formula & space group & functional & remark & theoretical band gap [eV] \\
\hline
Tb2C2Te & C2/c & DFT (r2SCAN) & 4f levels left out & 0.00 \\
BiPd$_6$Sc & P4/mmm, #123 & DFT (r2SCAN) & - & 0.00 \\
Li$_2$KAs & Pmmn, #59 & hybrid DFT (HSE06) & - & 1.37 \\
cubic perovskite strontium metasilicate & - & DFT (r2SCAN) & - & 3.77 \\
Au$_3$Rb$_3$Sb$_2$ & R$\bar{3}$m, #166 & hybrid DFT (HSE06) & - & 1.54 \\
Ga$_5$Sc$_3$O$_{12}$ & Ia$\bar{3}$d, #230 & DFT (r2SCAN) & - & 4.23 \\
Ga$_3$Co$_2$La$_3$ & Cmcm, #63 & DFT (r2SCAN) & - & 0.00 \\
ZrSi$_2$O$_6$ & C2/c, #15 & hybrid DFT (HSE06) & - & 6.79 \\
SnBe$_2$SiP$_4$ & I$\bar{4}$, #82 & hybrid DFT (HSE06) & - & 1.63 \\
SnTi$_3$N & Cmcm, #63 & DFT (r2SCAN) & - & 0.00 \\
Al$_2$CuTc & P4/mmm, #123 & DFT (r2SCAN) & - & 0.00 \\
Nb$_2$BS MAX phase & - & DFT (r2SCAN) & - & 0.00 \\
KGa3 & I-4m2 & hybrid DFT (HSE06) & - & 0.56 \\
ordered GeTe$_{0.875}$Se$_{0.125}$ & R3m, #160 & hybrid DFT (HSE06) & - & 0.62 \\
BaK$_2$F$_4$ & I4$_1$/amd, #141 & hybrid DFT (HSE06) & - & 8.06 \\
Sr3ZnAs2O9 & P-3m1 & hybrid DFT (HSE06) & - & 1.03 \\